Relaxed structures from a DFT study of the aqueous oxidation of the Si-Si bond of Si(BH3⁻)(SiH3)(OH)-SiH3 (a cluster model of silicon with boron) by H2O2; 3 further explicit waters

They can include metastable forms and fragments. Learned potentials proposed many of the starting structures.

An intermediate (1 B, 18 H, 6 O and 3 Si atoms, charge -1, singlet), relaxed in B3LYP-D4 in a continuum of water:
28
pbc="F F F"
B 0.889 -2.264 1.491
Si 0.55 -0.348 0.973
O -1.231 0.111 0.532
Si 0.02 0.516 3.256
Si 2.148 1.396 0.769
O 0.242 -1.703 -1.503
O 0.775 -0.475 -0.887
O 0.406 1.405 -2.792
O -2.32 -0.834 -1.533
O -2.25 1.217 -3.311
H -0.114 -2.704 2.062
H 1.845 -2.26 2.274
H 1.169 -3.001 0.527
H -1.876 0.102 1.258
H 1.046 0.053 4.248
H -1.285 0.027 3.827
H -0.048 2.002 3.488
H 1.47 2.708 0.54
H 2.856 1.533 2.078
H 3.216 1.302 -0.273
H 0.502 -2.371 -0.823
H -1.502 -1.341 -1.747
H 0.666 2.253 -2.403
H 0.543 0.733 -2.07
H -2.37 -0.121 -2.222
H -1.713 -0.245 -0.33
H -1.273 1.35 -3.191
H -2.36 0.959 -4.238

An intermediate (1 B, 18 H, 6 O and 3 Si atoms, charge -1, singlet), relaxed in B3LYP-D4 in a continuum of water:
28
pbc="F F F"
B -2.152 1.277 -1.22
Si -0.22 0.818 -0.942
O -0.065 -0.971 -1.201
Si 1.284 1.544 -2.607
Si 0.812 1.546 1.043
O 0.925 -0.371 1.741
O 1.548 -0.435 3.057
O -1.998 -2.35 -0.3
O -1.424 -1.554 2.182
O 1.997 -1.94 -0.04
H -2.811 0.775 -0.304
H -2.26 2.506 -1.204
H -2.507 0.824 -2.313
H -0.871 -1.542 -0.887
H 0.847 1.107 -3.966
H 2.669 1.018 -2.422
H 1.391 3.03 -2.651
H 0.059 1.815 2.31
H 0.663 2.998 0.484
H 2.299 1.601 1.184
H 0.79 -1.415 -0.848
H 0.958 0.12 3.6
H -1.884 -2.11 0.664
H -2.845 -1.96 -0.567
H -1.243 -2.27 2.808
H -0.538 -1.115 2.018
H 1.742 -1.369 0.751
H 2.834 -1.578 -0.37
